Calculated properties

| compound | system | method | remark | result |
|---|---|---|---|---|
| a free-standing (010) film of 6 cation layers cut from polar orthorhombic (Pca21) HfO2 | polar axis c, 2×1 cell, bare, doped with 1 Al for Hf and 1 interstitial H per 53 Å² cell, dopants in the middle layers | one-shot HSE06 on r²SCAN+rVV10 orbitals and geometries | not checked against measurements; the k-mesh can miss a band edge | IE at the face with the higher vacuum level in the undoped film 8.42 eV; E_vac − E_VBM at the face with the lower vacuum level before doping 8.94 eV; χ at the face whose vacuum level was higher before doping 3.52 eV; electron affinity at the face with the lower vacuum level before doping 4.04 eV; calculated band gap (counting any surface states) 4.90 eV |
| a free-standing (001) film of 6 cation layers cut from monoclinic (P21/c) ZrO2 | 2×1 cell, bare, doped with 1 Ce for Zr per 54 Å² cell, dopants in the second cation layer | one-shot HSE06 on r²SCAN+rVV10 orbitals and geometries | not checked against measurements; the k-mesh can miss a band edge | ionisation energy at the face closer to the dopants 8.89 eV; ionization energy I of the face farther from the dopants 8.81 eV; E_EA at the dopant-side face 4.30 eV; electron affinity E_ea of the film face away from the dopants 4.22 eV; calculated band gap (counting any surface states) 4.59 eV |